Q: What does SevenNet-0 (machine-learned potential) give for BaLuB2O6 in R-3?
A: The lowest Γ-point phonon frequency excluding acoustic modes (imaginary reported as negative) is 59.26 cm^-1.

Q: What does DFT-HSE06 give for ScCuSnS$_{3}$ in P2$_{1}$/m?
A: The lowest Γ-point phonon frequency excluding acoustic modes (imaginary reported as negative) is 46.95 cm^-1.

Task: estimate the PET-OMat-S (machine-learned potential) result for Pt7Pd in Fm-3m.
Answer: lowest Γ-point phonon frequency excluding acoustic modes (imaginary reported as negative) 82.34 cm^-1

Q: What does DFT-PBEsol give for Fr$_{2}$KH$_{3}$ in I4/mmm?
A: The lowest Γ-point phonon frequency excluding acoustic modes (imaginary reported as negative) is 26.68 cm^-1, the ε$_{∞}$ (isotropic average) is 3.596, the directionally averaged long-wavelength refractive index is 1.896 and the optical birefringence (extraordinary minus ordinary) is -0.031.